Calculated properties

With r²SCAN, we obtain for TiV2N (space group P4/nmm) an elastic shear modulus of 94 GPa and a Young's modulus of elasticity of 245 GPa. Calculations on orthorhombic NaHgIn(100) (space group Pnma, no. 62) with r²SCAN yield a vacuum work function of 2.96 eV. With r²SCAN, we obtain for monoclinic Li₅MoO₅ (space group C2/m, no. 12) a net magnetization of 0.00 μB per atom. Calculations on tetragonal HfGeO₄ (space group I4₁/a, no. 88) with r2SCAN with spin-orbit coupling yield a r2SCAN spin splitting at the valence band maximum of 0.000 meV, a coefficient of the k-linear term in the valence-band-edge spin splitting calculated with r2SCAN of 0.00 eV Å, a r2SCAN Rashba fraction of the VBM spin texture of 0.00 %, a conduction-band-edge spin splitting calculated with r²SCAN of 0.000 meV and a linear spin-splitting coefficient at the conduction band minimum (r2SCAN) of 0.00 eV Å. With r²SCAN, we obtain for orthorhombic Er₅As₄Se (space group Immm, no. 71) a B_0 of 87 GPa. With r2SCAN+U, we obtain for monoclinic Li₄Ni₃Ti₅O₁₆ (space group P2₁, no. 4) a B_0 of 130 GPa. Calculations on monoclinic AgCdAlTe₃ (space group Cm, no. 8) with Boltzmann equation in r2SCAN yield a proportion of κ_L due to wave-like phonon tunnelling at 300 K (Boltzmann equation, r2SCAN) of 3.00 %, a ratio of κ_L in the most conductive direction to that in the least conductive at 300 K (Boltzmann transport, r²SCAN) of 1.29, a lowest directional κ_L at 300 K (r2SCAN, phonon BTE) of 1.73 W/mK, an average phonon broadening relative to mode frequency at 300 K from the BTE with the r2SCAN functional of 3.00 % and a r²SCAN-calculated mean κ_ph at 300 K of 1.95 W/mK. With HSE06, we obtain for orthorhombic ZnGaPS (space group Pmm2, no. 25) a net magnetization of 0.00 μB per atom. Calculations on tetragonal Sc₂CoZn (space group P4/mmm, no. 123) with r²SCAN yield a B_0 of 88 GPa. With r2SCAN+U, we obtain for rhombohedral MgNiMn₃O₈ (space group R3̄m, no. 166) an average volume per atom of 10.8 Å3/atom. With r2SCAN+rVV10, we obtain for orthorhombic KTlS₃ (space group Cmc2₁, no. 36) an average volume per atom of 26.3 Å3/atom. Calculations on tetragonal MgCdGe₂P₄ (space group I4̄, no. 82) with HSEsol yield an electronic contribution to the dielectric constant of 8.97, a lowest optical phonon frequency ω_opt(Γ) of 83 cm-1 and a highest Γ-point phonon frequency including LO–TO splitting of 419 cm-1. Calculations on Cu3Au-type PdCu₃ with r²SCAN yield a crystal density of 9.96 g/cm^3, a formation energy ΔE_cp relative to the most competing phases of -11 meV atom⁻¹, a cohesion energy of 4.04 eV per atom and an electronic DOS g(E_F) of 0.37 per eV per atom. With r2SCAN+rVV10, we obtain for monoclinic Hg₂Zn₂Te₃Se (space group C2, no. 5) a κ_ph,a (300 K, r2SCAN BTE) of 0.94 W/mK, a BTE-calculated b-direction phonon thermal conductivity κ_ph at 300 K in r2SCAN of 0.79 W/mK, a c-axis lattice thermal conductivity at 300 K from the Boltzmann transport equation with r2SCAN of 0.99 W/mK, a phonon mean free path at 50% cumulative lattice thermal conductivity at 300 K (BTE, r2SCAN) of 31.4 nm, an isotope-pure κ_ph at T = 300 K, averaged over directions (BTE, r2SCAN) of 0.90 W/mK and a proportion of heat-carrying phonon scattering due to four-phonon interactions in an r2SCAN BTE calculation at 300 K of 26.6 %. Calculations on cubic Fe₂TiIn(311) (space group Fm3̄m, no. 225) with r²SCAN (remark: perhaps lowered by a distortion) yield a surface energy σ of 1.43 J/m2. Calculations on the (001) surface of SnTe3 (space group P21/m) with r2SCAN+rVV10 yield a surface energy σ of 0.27 J/m2. Calculations on tetragonal Cd₅TeS₄ (space group I4̄, no. 82) with r2SCAN+rVV10 yield a crystal density of 5.09 g/cm^3, a formation energy ΔE_cp relative to the most competing phases of 16 meV atom⁻¹ and a cohesion energy of 2.86 eV per atom. With r²SCAN, we obtain for hexagonal V₄GaGeC₂ (space group P6̄m2, no. 187) a crystal density of 6.54 g/cm^3, a formation energy ΔE_cp relative to the most competing phases of 2 meV atom⁻¹, a cohesion energy of 5.64 eV per atom and an electronic DOS g(E_F) of 0.43 per eV per atom. With r²SCAN, we obtain for Na3Sn5 (space group I4/mmm) a crystal density of 5.32 g/cm^3, a formation energy ΔE_cp relative to the most competing phases of 94 meV atom⁻¹, a cohesion energy of 2.57 eV per atom and an electronic DOS g(E_F) of 0.43 per eV per atom. With r²SCAN, we obtain for hexagonal Sc₂InN(202̄3) (space group P6₃/mmc, no. 194) a surface energy σ of 1.41 J/m2. With r²SCAN, we obtain for Sc5Si2Te2 (space group Cmce) an average volume per atom of 21.4 Å3/atom. With HSE06, we obtain for tetragonal ZnBeTe₂ (space group P4̄m2, no. 115) a theoretical direct band gap of 2.79 eV. With r²SCAN, we obtain for cubic TaW₇(321) (space group Im3̄m, no. 229) a surface energy σ of 3.78 J/m2. With r²SCAN, we obtain for B33 HfPt(131) (space group Cmcm, no. 63) a surface energy σ of 1.99 J/m2.